First-principles data

According to an optimally tuned hybrid with spin-orbit coupling, LuHfSbO6 (P2, #3) has a calculated band-gap energy of 5.7 eV.
In experiments on CsInSn2Se6 (trigonal), the band gap is 1.78 eV. At the hybrid DFT (HSE06) level, cesium indium tin selenide (CsInSn2Se6) (P1, #1) shows a calculated band-gap energy of 2.2 eV.
At the r²SCAN+rVV10 level, the Ca-Ni-Ga compound CaNiGa2 (Cmcm, #63) shows a calculated band-gap energy of 0.0 eV.
At the hybrid DFT (HSE06) level, potassium bismuth arsenide (KBiAs) (C2/m, #12) shows a calculated band-gap energy of 0.0 eV.